{"compound": "(101)-oriented SiO2 in the alpha-cristobalite phase with 4.9 surface F atoms per nm²", "system": "etch step (*O)3SiF + Cl(g) → (*O)2SiClF + *O• (Cl• breaking the Si-O back bond, from the Si side), periodic slab with a lateral area of 1.63 nm²", "method": "r2SCAN+rVV10", "remark": "this method missed its lab check on barriers; a lower path may exist; semilocal DFT tends to lower or remove radicals' barriers; without the halogen atom's spin-orbit coupling", "transition-state energy (relative to the separated reactants) [eV]": 1.17}
{"compound": "a-Si3N4 with an areal density of 4.3 per nm² for NH2 and 4.3 per nm² for NH", "system": "reaction N-H* + MoO2(acac)2 → N-MoO2(acac)* + Hacac (MoO2(acac)2 = bis(acetylacetonato)dioxomolybdenum) at a full inhibitor layer of acetylacetone (enol) (bound by Hacac + NH2* → C5H7O2* + NH3; 3.4 per nm²), less one molecule per cell,, lateral cell area: 1.16 nm²", "method": "ωB97M-V//r2SCAN+rVV10", "remark": "not checked against measurements; its edge-sharing tetrahedra may be unusually reactive; one patch of a glass that a learned potential made; the slab has a lower form", "transition-state energy (relative to the separated reactants) [eV]": 1.08, "shift of the transition-state energy by the inhibitor (inhibited less uninhibited surface, each at its best site) [eV]": 1.57, "reaction energy (from the separated reactants to the adsorbed products) [eV]": -0.13, "reaction energy (from the separated reactants to the separated products) [eV]": 0.36}